* hydrolytic cleavage of the silicon–carbon bond in SiF3-CH2SiH3 (a molecular model for SiC or SiCO) by H3O⁺ in aqueous acid, microsolvated by 3 extra waters, 1 mol/L etchant, associative route: DLPNO-CCSD(T)/CBS//B3LYP-D4 plus ωB97M-V/SMD solvation (remark: this method missed its lab check; probably too high, as the hydronium must stay beside the bond) ΔG‡ at 25 °C (maximum rise in G from the reactants or any prior minimum) 196.1 kJ mol⁻¹, per-bond log10 TST rate (rate in s⁻¹) for 1 M etchant at T = 25 °C -21.6
* wurtzite Al0.67Sc0.33N with Mg on 2.08% of the cation sites and Hf on 2.08% of the cation sites, stress-free, one quasi-random Al30Sc16HfMgN48 cell: r²SCAN+rVV10 mean basal-plane Born effective charge of Hf (⊥ c) 3.66 e, mean transverse (Born) effective charge Z*_T of Hf for displacement and polarization along c 4.46 e, mean basal-plane Born effective charge of N (⊥ c) -2.76 e, mean transverse (Born) effective charge Z*_T of N for displacement and polarization along c -2.95 e
* Si occupying Mo sites at the (211) twin boundary of C11b MoSi2, interface area per antisite atom A = 0.85 nm²: PBEsol (remark: not checked against measurements) Rice-Wang Δ(2γ_int) per antisite atom, negative if embrittling, with the antisite atom at its most stable site on either fracture surface -2.18 eV
* F atom elimination from WF2(OH) upon gas-phase electron capture to leave the WF(OH)⁻ anion: PBE0-D3(BJ)//ωB97X-D3(BJ) (remark: not checked against measurements; a ground state's spin is unsure) thermochemical threshold E_th(0 K) 4.67 eV
* wurtzite GaN (P63mc), interstitial F, charge 0, spin 1/2, about Cs symmetry, nucleus: N with 4 Ga at 1.93 to 1.97 Å, 2.72 Å from the atom with the most spin: r²SCAN on HSE06 geometries (remark: this charge is never the stable one) ¹⁴N nuclear quadrupole coupling constant 0.23 MHz, integrated spin magnetization in the atom's Voronoi volume 0.086 electrons
* CoCp2 adsorbed on bare Ru(0001), molecularly adsorbed at 0.99 per nm²: r²SCAN+rVV10 shortest interfacial C-Ru bond, adsorbate C to substrate Ru 2.26 Å, largest change in d(Co–C) from the free to the adsorbed molecule 0.081 Å, maximum change in C–C bond length upon adsorption 0.046 Å
* reaction SiH3CH3* → SiH2CH3* + H* on Si-terminated ZrSi2(021) (axes c < a < b): RPBE//rev-vdW-DF2 (remark: DFT didn't follow the whole path; the reactant is unbound in this method, so this means little) forward barrier E_a,fwd, referenced to the adsorbed reactant 0.31 eV
* MoOF3 adsorbed on Mo(110): rev-vdW-DF2 shortest Mo_ads–Mo_surf distance 2.53 Å, nearest-neighbour F_ads–Mo_surf distance 2.16 Å, nearest-neighbour O_ads–Mo_surf distance 1.97 Å, longest Mo–F bond in the adsorbed species 2.04 Å, Mo–O bond length in the adsorbate 1.85 Å